aqueous dissociation ([Sn(NH3)(H2O)5]^2+ = [Sn(NH3)(OH)(H2O)2]^+ + 2 H2O + H^+) by PBE0-D3(BJ)/SMD//B3LYP-D4 with 12 explicit outer waters (remark: the same calculation in ωB97M-V/SMD missed its lab check; the method's mean absolute error on like measurements is 2.2 log units) => pKa at 25 °C -1.4
deprotonation of [Mn(OH)2(H2O)3] in water to give [Mn(OH)3(H2O)]⁻, H2O and H⁺ by ωB97M-V/SMD//B3LYP-D4 with no outer waters and a literature proton hydration energy (remark: this method missed its lab check; the method's mean absolute error on like measurements is 4.1 log units) => pKa at 25 °C 11.8, standard Gibbs energy of reaction at 25 °C 67.4 kJ/mol
aqueous-phase deprotonation step [Si(H3SiO4)(OH)3] → [Si(H2SiO4)(OH)3]⁻ + H⁺, ligand, in any protonation state: silicate by ωB97M-V/SMD//B3LYP-D4 with 12 explicit outer waters plus a DLPNO-CCSD(T) correction found without them (remark: the same calculation in ωB97M-V/SMD missed its lab check; the method's mean absolute error on like measurements is 1.9 log units; a structure keeps a stray imaginary mode) => pKa at 25 °C 8.4
[Ga(NO3)(H2O)5]2+ = [Ga(NO3)(OH)(H2O)4]+ + H+ (aqueous), ligand, in any protonation state: nitrate by ωB97M-V/SMD//B3LYP-D4 with 12 explicit outer waters (remark: this method missed its lab check; the method's mean absolute error on like measurements is 1.6 log units) => pKa at 25 °C 3.3, standard Gibbs energy of reaction at 25 °C 19.0 kJ/mol
the aqueous equilibrium [WO2(C6H4O2)(OH)(H2O)]⁻ ⇌ [WO3(C6H4O2)(H2O)]²⁻ + H⁺, ligand, in any protonation state: catecholate by PBE0-D3(BJ)/SMD//B3LYP-D4 with 12 explicit outer waters (remark: the same calculation in ωB97M-V/SMD missed its lab check; the method's mean absolute error on like measurements is 2.2 log units) => pKa at 25 °C 5.5
aqueous deprotonation step [TeOF2(OH)3]⁻ → [TeO2F2(OH)2]²⁻ + H⁺ by PBE0-D3(BJ)/SMD//B3LYP-D4 with no outer waters and a literature proton hydration energy (remark: the same calculation in ωB97M-V/SMD missed its lab check; the method's mean absolute error on like measurements is 4.1 log units) => pKa at 25 °C 13.2
[Ru(C2H3N3)(H2O)5]2+ = [Ru(C2H2N3)(H2O)5]+ + H+ (aqueous), ligand, in any protonation state: 1,2,4-triazole by LC-ωPBE-D3(BJ)/SMD//B3LYP-D4 with no outer waters and a literature proton hydration energy (remark: the same calculation in ωB97M-V/SMD missed its lab check; the method's mean absolute error on like measurements is 4.1 log units) => pKa at 25 °C 8.4
aqueous dissociation ([Ba(NH3)(H2O)8]^2+ = [Ba(NH3)(OH)(H2O)6]^+ + H2O + H^+) by ωB97M-V/SMD//B3LYP-D4 with no outer waters and a literature proton hydration energy (remark: this method missed its lab check; the method's mean absolute error on like measurements is 4.1 log units) => pKa at 25 °C 13.9, standard Gibbs energy of reaction at 25 °C 79.4 kJ/mol
the aqueous equilibrium [GeCl4(OH)(H2O)]⁻ ⇌ [GeCl4(OH)2]²⁻ + H⁺ by PBE0-D3(BJ)/SMD//B3LYP-D4 with no outer waters and a literature proton hydration energy (remark: the same calculation in ωB97M-V/SMD missed its lab check; the method's mean absolute error on like measurements is 4.1 log units) => pKa at 25 °C 5.8
aqueous equilibrium HI ⇌ I⁻ + H⁺ by ωB97M-V/SMD//B3LYP-D4 with 12 explicit outer waters plus a DLPNO-CCSD(T) correction found without them (remark: the method's mean absolute error on like measurements is 1.0 log units; a species often fell apart among outer waters) => pKa at 25 °C -13.0
acid dissociation [Ga(OH)2(H2O)4]⁺(aq) ⇌ [Ga(OH)3(H2O)2](aq) + H2O + H⁺(aq) by ωB97M-V/SMD//B3LYP-D4 with 12 explicit outer waters (remark: this method missed its lab check; the method's mean absolute error on like measurements is 1.6 log units) => pKa at 25 °C 5.5, standard Gibbs energy of reaction at 25 °C 31.3 kJ/mol
aqueous-phase deprotonation step [WOF4(H2O)] → [WOF4(OH)]⁻ + H⁺ by LC-ωPBE-D3(BJ)/SMD//B3LYP-D4 with no outer waters and a literature proton hydration energy (remark: the same calculation in ωB97M-V/SMD missed its lab check; the method's mean absolute error on like measurements is 4.1 log units) => pKa at 25 °C -3.6
formation of neutral [Ti(OH)4(H2O)2] and H⁺ from the [Ti(OH)3(H2O)3]⁺ cation in water by LC-ωPBE-D3(BJ)/SMD//B3LYP-D4 with no outer waters and a literature proton hydration energy (remark: the same calculation in ωB97M-V/SMD missed its lab check; the method's mean absolute error on like measurements is 4.1 log units) => pKa at 25 °C 5.5
the aqueous equilibrium C3H7NO3 ⇌ C3H6NO3⁻ + H⁺, ligand, in any protonation state: L-serinate by ωB97M-V/SMD//B3LYP-D4 with no outer waters and a literature proton hydration energy (remark: this method missed its lab check; the method's mean absolute error on like measurements is 3.0 log units) => pKa at 25 °C 9.0, standard Gibbs energy of reaction at 25 °C 51.2 kJ/mol
aqueous deprotonation step [MoO2F3(H2O)]⁻ → [MoO2F3(OH)]²⁻ + H⁺ by PBE0-D3(BJ)/SMD//B3LYP-D4 with 12 explicit outer waters (remark: the same calculation in ωB97M-V/SMD missed its lab check; the method's mean absolute error on like measurements is 2.2 log units) => pKa at 25 °C 5.5
formation of neutral [InF2(OH)(H2O)3] and H⁺ from the [InF2(H2O)4]⁺ cation in water by r2SCAN-D4/SMD//B3LYP-D4 with 12 explicit outer waters (remark: the same calculation in ωB97M-V/SMD missed its lab check; the method's mean absolute error on like measurements is 2.6 log units) => pKa at 25 °C 5.5
the aqueous equilibrium [Cr(H2O)6]³⁺ ⇌ [Cr(OH)(H2O)5]²⁺ + H⁺ by ωB97M-V/SMD//B3LYP-D4 with 12 explicit outer waters (remark: this method missed its lab check; the method's mean absolute error on like measurements is 1.6 log units) => pKa at 25 °C 2.0, standard Gibbs energy of reaction at 25 °C 11.7 kJ/mol
the aqueous equilibrium C2H8O7P2 ⇌ C2H7O7P2⁻ + H⁺, ligand, in any protonation state: 1-hydroxyethane-1,1-diphosphonate by PBE0-D3(BJ)/SMD//B3LYP-D4 with 12 explicit outer waters (remark: the method's mean absolute error on like measurements is 1.6 log units) => pKa at 25 °C 2.7
[Ga(C2H3O2)(H2O)5]2+ = [Ga(C2H3O2)(OH)(H2O)4]+ + H+ (aqueous), ligand, in any protonation state: acetate by ωB97M-V/SMD//B3LYP-D4 with no outer waters and a literature proton hydration energy (remark: this method missed its lab check; the method's mean absolute error on like measurements is 4.1 log units) => pKa at 25 °C -1.9, standard Gibbs energy of reaction at 25 °C -10.8 kJ/mol
the aqueous equilibrium [Hf(HO2)(OH)3(H2O)2] ⇌ [Hf(O2)(OH)3(H2O)2]⁻ + H⁺, ligand, in any protonation state: peroxide by LC-ωPBE-D3(BJ)/SMD//B3LYP-D4 with no outer waters and a literature proton hydration energy (remark: the same calculation in ωB97M-V/SMD missed its lab check; the method's mean absolute error on like measurements is 4.1 log units) => pKa at 25 °C 7.9
reaction [SiF2(OH)2] + H2O ⇌ [SiF2(OH)3]⁻ + H⁺ in aqueous solution by PBE0-D3(BJ)/SMD//B3LYP-D4 with no outer waters and a literature proton hydration energy (remark: the same calculation in ωB97M-V/SMD missed its lab check; the method's mean absolute error on like measurements is 4.1 log units) => pKa at 25 °C 5.6
the aqueous equilibrium [Co(OH)2(H2O)4]⁺ ⇌ [Co(OH)3(H2O)3] + H⁺ by r2SCAN-D4/SMD//B3LYP-D4 with no outer waters and a literature proton hydration energy (remark: the same calculation in ωB97M-V/SMD missed its lab check; the method's mean absolute error on like measurements is 4.0 log units) => pKa at 25 °C 5.8
aqueous-phase deprotonation step [Zr(O2)(OH)2(H2O)2] → [Zr(O2)(OH)3(H2O)]⁻ + H⁺, ligand, in any protonation state: peroxide by ωB97M-V/SMD//B3LYP-D4 with 12 explicit outer waters (remark: this method missed its lab check; the method's mean absolute error on like measurements is 1.6 log units) => pKa at 25 °C 4.2, standard Gibbs energy of reaction at 25 °C 24.0 kJ/mol
aqueous-phase deprotonation step [VO(OH)3] → [VO2(OH)2]⁻ + H⁺ by DLPNO-CCSD(T)/CBS//B3LYP-D4 plus ωB97M-V/SMD solvation with no outer waters and a literature proton hydration energy (remark: the same calculation in ωB97M-V/SMD missed its lab check; the method's mean absolute error on like measurements is 4.4 log units; a large T1 diagnostic) => pKa at 25 °C 0.1
acid ionization of [Au(NH3)(H2O)3]³⁺ in water to H⁺ and the conjugate base [Au(NH3)(OH)(H2O)2]²⁺ by PBE0-D3(BJ)/SMD//B3LYP-D4 with 12 explicit outer waters (remark: the same calculation in ωB97M-V/SMD missed its lab check; the method's mean absolute error on like measurements is 2.2 log units) => pKa at 25 °C -2.6
deprotonation of [TiF3(OH)(H2O)2] in water to give [TiF3(OH)2]⁻, H2O and H⁺ by r2SCAN-D4/SMD//B3LYP-D4 with no outer waters and a literature proton hydration energy (remark: the same calculation in ωB97M-V/SMD missed its lab check; the method's mean absolute error on like measurements is 4.0 log units) => pKa at 25 °C 4.7
reaction [SiF(OH)3] + H2O ⇌ [SiF(OH)4]⁻ + H⁺ in aqueous solution by PBE0-D3(BJ)/SMD//B3LYP-D4 with 12 explicit outer waters (remark: the same calculation in ωB97M-V/SMD missed its lab check; the method's mean absolute error on like measurements is 2.2 log units) => pKa at 25 °C 9.6
[Al(HSO4)(H2O)5]2+ = [Al(SO4)(H2O)5]+ + H+ (aqueous), ligand, in any protonation state: sulfate by ωB97M-V/SMD//B3LYP-D4 with no outer waters and a literature proton hydration energy (remark: this method missed its lab check; the method's mean absolute error on like measurements is 4.1 log units) => pKa at 25 °C -10.1, standard Gibbs energy of reaction at 25 °C -57.6 kJ/mol
aqueous-phase deprotonation step [TaCl(OH)4(H2O)] → [TaOCl(OH)3(H2O)]⁻ + H⁺ by ωB97M-V/SMD//B3LYP-D4 with no outer waters and a literature proton hydration energy (remark: this method missed its lab check; the method's mean absolute error on like measurements is 4.1 log units) => pKa at 25 °C 2.9, standard Gibbs energy of reaction at 25 °C 16.7 kJ/mol
formation of neutral [In(C2H6O7P2)(OH)(H2O)3] and H⁺ from the [In(C2H6O7P2)(H2O)4]⁺ cation in water, ligand, in any protonation state: 1-hydroxyethane-1,1-diphosphonate by LC-ωPBE-D3(BJ)/SMD//B3LYP-D4 with no outer waters and a literature proton hydration energy (remark: the same calculation in ωB97M-V/SMD missed its lab check; the method's mean absolute error on like measurements is 4.1 log units) => pKa at 25 °C 3.7
loss of H⁺ from the monoanion C4H5O6⁻ to form the dianion C4H4O6²⁻ in water, ligand, in any protonation state: L-tartrate by ωB97M-V/SMD//B3LYP-D4 with no outer waters and a literature proton hydration energy (remark: this method missed its lab check; the method's mean absolute error on like measurements is 3.0 log units) => pKa at 25 °C 4.0, standard Gibbs energy of reaction at 25 °C 22.9 kJ/mol
[Sn(C2H3N3)(H2O)3]2+ = [Sn(C2H3N3)(OH)(H2O)2]+ + H+ (aqueous), ligand, in any protonation state: 1,2,4-triazole by PBE0-D3(BJ)/SMD//B3LYP-D4 with 12 explicit outer waters (remark: the same calculation in ωB97M-V/SMD missed its lab check; the method's mean absolute error on like measurements is 2.2 log units) => pKa at 25 °C 0.8